According to HSE06 hybrid DFT, the RuPtNi2(1 1 0) surface in P4/mmm (thickness t = 7.4 Å) has a density of states within about 0.2 eV of the Fermi level of 0.820 states/eV per atom.

According to r2SCAN meta-GGA, N at the C position (NC) in MoMnGaC in P6_3mc (substitution level 1/8) has a density of states within about 0.4 eV of the Fermi level of 0.478 states/eV per atom, a spin polarisation near the Fermi level of -7.64 %, a net spin moment of the cell of 20.83 μB and a largest spin moment on one atom of 3.166 μB.

At the r2SCAN meta-GGA level, a neutral vanadium monovacancy (v_V) in V2W in I4/mmm (27-atom cell, V-rich growth conditions) shows a formation energy of 3.44 eV.

At the OFR2 level, a neutral O monovacancy (VO) (next to 1 Nb and 1 Ta) in Sr2TaNbO6 in P4/mmm (30-atom supercell, referenced to the pure elements) (remark: doubtful: it includes the strain energy of another functional's geometry) shows a formation energy of 6.16 eV.

According to r2SCAN meta-GGA, the WRu3Al2(1 0 1) surface in P4/mmm (thickness t = 11.4 Å) has a work function of 4.19 eV.

At the r2SCAN meta-GGA level, IrAlO4 in P2_1/c shows a mean distance from Al to its 6 nearest neighbours of 1.896 Å.

According to DFT (PBEsol), Hf at the Ga position (HfGa) in 3C-GaP (substitution level 1/16) (remark: doubtful: the moment doesn't fit the electron count, so bands are partly filled on this k-mesh) has a calculated widest gap near the Fermi level of 1.134 eV and a calculated gap between filled and empty levels of 0.000 eV. In experiments on GaP (F-43m), the band gap is 2.25 eV (p-type).

According to r2SCAN meta-GGA, the In4NP3(11-20) surface in P3m1 (thickness t = 10.0 Å) has an electron affinity of 4.51 eV.

According to HSE06 hybrid DFT, the ThCr2Si2-type TbIr2Si2(1 0 0) surface (thickness t = 8.1 Å) has a density of states within about 0.2 eV of the Fermi level of 0.405 states/eV per atom, a spin polarisation near the Fermi level of 8.20 % and a largest spin moment on one atom of 6.115 μB.

At the HSE06 hybrid DFT level, Pb at the Si position (PbSi) in FeSi in Pm-3m (substitution level 1/16) shows a density of states within about 0.4 eV of the Fermi level of 0.085 states/eV per atom.

According to r2SCAN meta-GGA, Al at the Zn position (AlZn) (next to 12 Zn) in TaZn7 in Fm-3m (substitution level 1/28) (remark: doubtful) has a density of states within about 0.4 eV of the Fermi level of 0.288 states/eV per atom.

According to r2SCAN meta-GGA, the Sc4TiN5(1 1 0) surface in I4/mmm (thickness t = 4.4 Å) has a surface energy of 1.38 J/m2.